At the r2SCAN level, Nb on Hf's site in monoclinic HfO2 (P21/c) (net spin 0 μB at charge +1 and 1 μB at charge 0) (remark: from an extrapolated curve; such barriers missed their lab check, and real ones can be far lower) shows a classical thermal barrier for electron capture from the 1D configuration-coordinate model, starting charge state +1 of 0.12 eV.